Computed values

compound & space group & system & theory & remark & surface energy γ [J m-2] \\
\hline
Mg6 O8 Ti1 & Fm$\bar{3}$m, cubic & (100) surface plane & r²SCAN & - & 1.1 \\
Ti3WMo2B4 & Amm2 & (120) surface & r²SCAN & - & 3.3 \\
Ge3 Sb1 Te5 Tl1 & R3m, rhombohedral & (0001) surface plane & r²SCAN+rVV10 & may be polar & 0.4 \\
Bi1 Ca1 Se4 Y1 & P2/m, monoclinic & (111) surface plane & r²SCAN+rVV10 & - & 0.5 \\
PtSiSb & Pbca & (112) surface & r²SCAN & - & 1.2 \\
SrCuP & P63/mmc & (10-11) surface & r²SCAN & - & 0.9 \\
Ca2 Ga1 N1 Sn1 & P2$_1$/m, monoclinic & (011) surface plane & r²SCAN & - & 0.6 \\
C27 Si26 Sn1 & F$\bar{4}$3m, cubic & (110) surface plane & r²SCAN & - & 3.1 \\
lanthanum dititanate pyrochlore & - & (111) surface plane & r²SCAN+rVV10 & may be polar & 1.4 \\
Al4 Fe1 La1 & Pmma, orthorhombic & (001) surface plane & r²SCAN & - & 1.1 \\
In1 O2 Sc3 & Pmmn, orthorhombic & (011) surface plane & r²SCAN+rVV10 & - & 1.4 \\
Cu2 Ni3 Tb1 & P6/mmm, hexagonal & (0001) surface plane, no spin & r²SCAN & - & 2.0 \\
S2O5F2 & P-421c & (103) surface & r²SCAN+rVV10 & perhaps lowered by a distortion & 0.1 \\
Ca2Pd2Pt2P3 & I-4m2 & (116) surface & r²SCAN & - & 1.1 \\
Zr6Ru7Ga16 & Fm-3m & (210) surface & r²SCAN & - & 1.7 \\
Sb4Te3Se3 & Cm & (100) surface & r²SCAN+rVV10 & - & 0.2 \\